* the gas-phase reaction PtO2 → PtO + O: optB88-vdW//PBE0-D3(BJ) (remark: not checked against measurements) heat of reaction, ΔH, at 298 K 522.3 kJ mol⁻¹
* the gas-phase ligand exchange VOCl3 + AlH3 → VH(O)Cl2 + AlH2Cl: PW6B95-D3(BJ)//ωB97X-D3(BJ) (remark: not checked against measurements) reaction enthalpy ΔHr (298 K) -29.5 kJ mol⁻¹
* the gas-phase reaction Rh(OAc)3 + NH3 → Rh(NH2)(OAc)2 + AcOH: r2SCAN-D4//PBE0-D3(BJ) (remark: not checked against measurements) ΔrH(298 K) 102.1 kJ mol⁻¹
* gas-phase reaction Ir(EtCp)(cod) → Ir(cod) + EtCp, cod: 1,5-cyclooctadiene: RPBE//PBE0-D3(BJ) (remark: not checked against measurements) heat of reaction, ΔH, at 298 K 358.9 kJ mol⁻¹